B6NbZr2 [P6/mmm] by r2SCAN meta-GGA -> volume-normalised absorption cross-section of a small spherical particle in water over 400–700 nm 15 μm²/μm³, volume-normalised absorption cross-section of a small spherical particle in water over 700–1350 nm 6.4 μm²/μm³
Zr3As2 [Pnma] by r2SCAN meta-GGA -> volume-normalised absorption cross-section of a small spherical particle in water over 400–700 nm 15 μm²/μm³, volume-normalised absorption cross-section of a small spherical particle in water over 700–1350 nm 5.6 μm²/μm³
Rh7Sr3Zn2 [R-3m] by r2SCAN meta-GGA -> volume-normalised absorption cross-section of a small spherical particle in water over 400–700 nm 18 μm²/μm³, volume-normalised absorption cross-section of a small spherical particle in water over 700–1350 nm 3.6 μm²/μm³
IrMg2RhSn4 [Amm2] by r2SCAN meta-GGA -> volume-normalised absorption cross-section of a small spherical particle in water over 400–700 nm 13 μm²/μm³, volume-normalised absorption cross-section of a small spherical particle in water over 700–1350 nm 5.0 μm²/μm³
CoFe2 [P4/mmm] by r2SCAN meta-GGA -> volume-normalised absorption cross-section of a small spherical particle in water over 400–700 nm 14 μm²/μm³, volume-normalised absorption cross-section of a small spherical particle in water over 700–1350 nm 6.2 μm²/μm³
Au4Ge [Cmmm] by r2SCAN meta-GGA -> volume-normalised absorption cross-section of a small spherical particle in water over 400–700 nm 25 μm²/μm³, volume-normalised absorption cross-section of a small spherical particle in water over 700–1350 nm 2.9 μm²/μm³
EuNaPd4 [F-43m] by r2SCAN meta-GGA -> volume-normalised absorption cross-section of a small spherical particle in water over 400–700 nm 22 μm²/μm³, volume-normalised absorption cross-section of a small spherical particle in water over 700–1350 nm 5.0 μm²/μm³
Rh2TaTi3 [P4/mmm] by r2SCAN meta-GGA -> volume-normalised absorption cross-section of a small spherical particle in water over 400–700 nm 13 μm²/μm³, volume-normalised absorption cross-section of a small spherical particle in water over 700–1350 nm 4.2 μm²/μm³
IrLaPSi [P4/nmm] by r2SCAN meta-GGA -> volume-normalised absorption cross-section of a small spherical particle in water over 400–700 nm 10 μm²/μm³, volume-normalised absorption cross-section of a small spherical particle in water over 700–1350 nm 4.6 μm²/μm³
Ca3CuRh [Pmmn] by r2SCAN meta-GGA -> volume-normalised absorption cross-section of a small spherical particle in water over 400–700 nm 26 μm²/μm³, volume-normalised absorption cross-section of a small spherical particle in water over 700–1350 nm 7.3 μm²/μm³
Al8Cu4Mg [I4/mmm] by r2SCAN meta-GGA -> volume-normalised absorption cross-section of a small spherical particle in water over 400–700 nm 6.4 μm²/μm³, volume-normalised absorption cross-section of a small spherical particle in water over 700–1350 nm 2.3 μm²/μm³
BiSc3N2 [P63/mmc] by r2SCAN meta-GGA -> volume-normalised absorption cross-section of a small spherical particle in water over 400–700 nm 27 μm²/μm³, volume-normalised absorption cross-section of a small spherical particle in water over 700–1350 nm 5.8 μm²/μm³
Cu2IrK2O6 [R-3m] by r2SCAN+U -> volume-normalised absorption cross-section of a small spherical particle in water over 400–700 nm 43 μm²/μm³, volume-normalised absorption cross-section of a small spherical particle in water over 700–1350 nm 12 μm²/μm³
Ir3La2RuSb4 [P-4m2] by r2SCAN meta-GGA -> volume-normalised absorption cross-section of a small spherical particle in water over 400–700 nm 15 μm²/μm³, volume-normalised absorption cross-section of a small spherical particle in water over 700–1350 nm 6.2 μm²/μm³
PdS3SrZr [P21/m] by r2SCAN meta-GGA -> volume-normalised absorption cross-section of a small spherical particle in water over 400–700 nm 7.0 μm²/μm³, volume-normalised absorption cross-section of a small spherical particle in water over 700–1350 nm 2.4 μm²/μm³
Ba2Ga3PdZn4 [P-4m2] by r2SCAN meta-GGA -> volume-normalised absorption cross-section of a small spherical particle in water over 400–700 nm 19 μm²/μm³, volume-normalised absorption cross-section of a small spherical particle in water over 700–1350 nm 5.8 μm²/μm³